DFT results

MACE-MPA-0 (machine-learned potential) gives Cr2SrO5 in P2_1/m (remark: doubtful: it relaxed to a cell whose proportions differ from the given one's by over 8%) a highest phonon frequency at q = 0 for the cell used in the calculation of 736.1 cm⁻¹.
GFN1-xTB (tight binding) predicts that Al4As3Sb in I212121 has a highest phonon frequency at q = 0 for the cell used in the calculation of 403.7 cm⁻¹ and an energy relative to the ordered P-4m2 structure of -6.951 meV atom⁻¹.
PET-OMat-S (machine-learned potential) predicts that GaAl3CoRuSc3 in Pm (Pm ordering, 67% unlike pairs) has a highest phonon frequency at q = 0 for the cell used in the calculation of 344.4 cm⁻¹ and an energy relative to the ordered P-6 structure of 24.91 meV atom⁻¹.
MACE-MPA-0 (machine-learned potential) predicts that Ag2MgGeSe4 in Aem2 has a highest phonon frequency at q = 0 for the cell used in the calculation of 260.3 cm⁻¹ and an energy relative to the ordered I-42m structure of 65.22 meV atom⁻¹.
PBEsol predicts that FeMg3O4 in Cmmm (remark: not the ground state) has a highest phonon frequency at q = 0 for the cell used in the calculation of 551.1 cm⁻¹ and a maximum local spin moment of 3.384 μB.
PET-OMAD-S (machine-learned potential) gives Pd5Ti2Zr in I4/mmm a highest phonon frequency at q = 0 for the cell used in the calculation of 232.4 cm⁻¹ and an energy relative to the ordered Imm2 structure of 10.41 meV atom⁻¹.
MACE-MPA-0 (machine-learned potential) predicts that Sn2PbSrO6 in P4_2/mcm has a highest phonon frequency at q = 0 for the cell used in the calculation of 699.5 cm⁻¹ and an energy relative to the ordered I-42m structure of 5.078 meV atom⁻¹.
MACE-MPA-0 (machine-learned potential) gives LiKSeO4 in Imm2 (Imm2 ordering) a highest phonon frequency at q = 0 for the cell used in the calculation of 928.8 cm⁻¹ and an energy relative to the ordered F-43m structure of 196.8 meV atom⁻¹.